DFT results

crystal & space group & case & theory & result \\
\hline
monoclinic BaBi$_{2}$Ru$_{8}$O$_{24}$ & Cm & - & r2SCAN+rVV10 & exfoliation energy per unit area 22.1 meV/Å^2 \\
(010)-oriented orthorhombic Rb$_{5}$Sc$_{4}$O$_{8}$ surface & Cmmm & - & r2SCAN+rVV10 & vacuum work function 2.42 eV \\
Fe2GaB2 & Pmmn & - & r2SCAN & cell volume per atom 9.4 Å^3/atom \\
SrSn3(PO4)4 & P21 & - & PBEsol & ρ 4.35 g cm⁻³ \\
(001)-oriented L10 PtZn surface & - & - & PBEsol & surface energy γ 1.87 J/m^2 \\
CaMg5N4 & P63/mmc & - & r2SCAN & enthalpy of formation -0.81 eV/atom \\
triclinic Li$_{3}$Cu(SO$_{4}$)$_{2}$·2H$_{2}$O & P1 & gap: HSE06 & the Bethe-Salpeter equation (on r2SCAN's bands, from HSE06's gap) & energy of the lowest optically active exciton (with E$_{g}$ from HSE06) 3.77 eV \\
SbS & C2/c & - & r2SCAN+rVV10 & average sound velocity v$_{m}$ 1.24 km s⁻¹; highest acoustic velocity v$_{max}$ over all propagation directions 2.84 km s⁻¹; minimum sound velocity over all directions 0.65 km s⁻¹; polycrystalline acoustic impedance 9.4 MRayl; minimum lattice thermal conductivity at 300 K (Cahill model) 0.26 W m-1 K-1 \\